First-principles data

An I atom (in H2ISi; bonded to Si) of reacted SiH2I2 (split into H2ISi (on N) and I (with no bond to the surface)) on NH2/H-terminated Si(100)-(2×1) (one of each per dimer, all NH2 on the same side of the dimer row) (θ = 0.85 nm⁻²) was studied in r²SCAN+rVV10 (remark: other products may be lower), where its bond length I-Si equals 2.45 Å and its height above the adsorbate-free surface's top heavy atom equals 2.2 Å.